ordered Ba1.5Ca1.5Mg in C2/m, No. 12
functional: DFT-HSE06
calculated band gap: 0.00 eV

BaCaCdSb2 in Cmc21, No. 36
functional: DFT-HSE06
calculated band gap: 0.80 eV

Y2Cu3Al2 in C2/m
functional: DFT-HSE06
calculated band gap: 0.00 eV

VPt3Zn2, (110) film, about 8 Å thick ({110} on the underlying tetragonal axes)
functional: DFT-HSE06
calculated band gap: 0.00 eV

YZnSn2, (100) film, ca. 9 Å thick, outermost tin exchanged for germanium
functional: HISS
calculated band gap: 0.00 eV

Sc4Pd2NiZn in R-3m, No. 166, (11-20) facet, 9.2 Å thin film
functional: DFT-HSE06
calculated band gap: 0.00 eV

Hf4Zr3Ti3CuRh in R3m, No. 160
functional: SOGGA
calculated band gap: 0.00 eV

ordered In0.4Ga0.6As0.4Sb0.6 in Imm2, No. 44, (100) facet, 6.5 Å thin film
functional: HISS
calculated band gap: 0.56 eV

Cs3K3Te2SSe3 in R3, No. 146
functional: DD-RSH-CAM
calculated band gap: 2.68 eV

AgSnCrSe3 in Cmcm, No. 63, (010) facet, 14.4 Å thin film
functional: DFT-PBEsol
calculated band gap: 0.00 eV

Hf2FeCu in P4/mmm
functional: HSE12
calculated band gap: 0.00 eV

BaMgO2 in Pnma, No. 62, (010) facet, 8.7 Å thin film
functional: DFT-HSE06
calculated band gap: 3.25 eV

B2PAs in I-42d, No. 122, (110) facet, 11.5 Å thin film
functional: TASK
calculated band gap: 0.63 eV

Ca4Au2Ge in R-3m, No. 166
functional: r2SCAN+rVV10
calculated band gap: 0.00 eV

In3GaPSb3 in R3m, (11-20) surface, 8.8 Å film
functional: HISS
calculated band gap: 1.63 eV

V3W2Mo3 in Immm, No. 71
functional: vdW-DF3-opt2
calculated band gap: 0.00 eV

Ag3Te in P63/mmc, No. 194, (0001) facet, 7.1 Å thin film
functional: r2SCAN+SOC
calculated band gap: 0.00 eV

Bi4TeSeS in P21/m, No. 11
functional: HSE06+D3(BJ)
calculated band gap: 0.00 eV

TiV2Se6 in C2/m, No. 12
functional: r2SCAN+D3(BJ)
calculated band gap: 0.00 eV

ordered Cs0.5Rb0.5MnBr3 in P-6m2, No. 187
functional: HISS
remark: not the ground state
calculated band gap: 4.66 eV

VRhAs in Pnma, No. 62, (100) facet, 6.0 Å thin film
functional: PBEsol+DMFT
calculated band gap: 0.00 eV

chalcopyrite AgInSe2 in I-42d, (110) surface, 6.4 Å film
functional: DFT-PBEsol
calculated band gap: 1.26 eV
observed: bulk AgInSe2 (chalcopyrite, I-42d): band gap = 1.24 eV (300 K)

Pt3Cu4 in I4/mmm, No. 139, (001) facet, 12.1 Å thin film
functional: HSEsol
calculated band gap: 0.00 eV

Nb2WCrC2 in P4mm, (110) surface, 11.1 Å film
functional: DFT-PBEsol
calculated band gap: 0.00 eV